Within DFT-PBEsol, Cl substituting for Te (site 2 of 2) in Sn2AsTe (space group P-3m1) (1 in 9) is found to have a ΔE_sub of -0.78 eV.

Ag₂Tl₂S₃Se (space group #1) was studied in DFT-HSE06, where its theoretical bandgap energy equals 0.34 eV.

Within DFT-r2SCAN, Ti₃MoNi₂ (space group #123) is found to have a lattice constant a of 3.109 angstrom and a unit cell dimension c of 8.799 angstrom.

Within DFT-PBEsol, MgAs₂P₂ (space group #14) is found to have a VRH shear modulus G of 30.37 GPa, an aggregate Young's modulus Y (VRH) of 76.59 GPa, a highest phonon frequency at q = 0 for the cell used in the calculation of 414.3 cm^-1, a mixing energy relative to MgP₄ and MgAs₄ in the P21/c structure of 36.34 meV atom⁻¹, a ν (Hill average) of 0.261 and a longitudinal sound velocity v_l (polycrystalline) of 5.044 km s⁻¹.